ωB97M-V//ωB97X-D3(BJ) gives the gas-phase dissociative electron attachment e⁻ + SiCl3(OtBu) → SiCl2(OtBu) + Cl⁻ (remark: not checked against measurements) a minimum energy thermochemically required for the reaction at 0 K of 1.30 eV.